{"formula": "gas-phase dissociative electron attachment e⁻ + ZnEt(OSiH3) → Zn(OSiH3)⁻ + C2H5", "xc": "CCSD(T)//ωB97X-D3(BJ)", "remark": "not checked against measurements", "thermochemical threshold energy at 0 K [eV]": 1.03}